At the r2SCAN+rVV10 level, BCl3 adsorbed on amorphous SiO2 with 4.1 Si-CH3 per nm² (coverage 0.69 per nm², reacted: split into BCH3Cl2 (with CH3 from the surface, unbound) and Cl (on Si), 1 B-Cl bond opened) (remark: not checked against measurements; one small patch, and a learned potential made the glass; other products may be lower) shows an adsorption energy of the reacted state relative to the gas-phase molecule (negative if exothermic) of -0.73 eV.

At the r2SCAN+rVV10 level, MoOCl4 adsorption on OH- and H-covered Si(100)-2×1, one OH and one H per dimer, all OH on the same side of the row (coverage 0.85 per nm², reacted: split into MoCl4 (on O) and O (on Si), 1 Mo-O bond opened) (remark: not checked against measurements; other products may be lower) shows an adsorption energy of the reacted state relative to the gas-phase molecule (negative if exothermic) of -2.98 eV.